First-principles data

Task: estimate the LDA result for polar orthorhombic (Pca21) HfO2 with N on 3.12% of the anion sites and compensating vacancies on 1.56% of the O sites ((001) film at 0% biaxial strain, Hf32O61N2 cell) (remark: not checked against measurements).
Answer: mean static permittivity (at fixed strain) 21.0, static permittivity normal to the film (at fixed strain) 21.3, mean optical permittivity 5.24, static permittivity along the long axis a (at fixed strain) 19.0, static permittivity along b (at fixed strain) 22.6 and static permittivity along the polar axis c (at fixed strain) 21.3

Q: What does LDA give for polar orthorhombic (Pca21) ZrO2 with Eu on 12.5% of the cation sites and compensating vacancies on 3.12% of the O sites (fully relaxed, one Zr28Eu4O62 special quasirandom structure (SQS), single-domain, x_1 along the long axis and x_3 along P, with P referenced to fluorite) (remark: not checked against measurements; a more distorted form of the stress-free polar phase is lower)?
A: The piezoelectric constant e31 is 4.28 C/m², the piezoelectric constant e32 is -0.65 C/m², the piezoelectric constant e15 is 0.22 C/m² and the piezoelectric constant e24 is 1.05 C/m².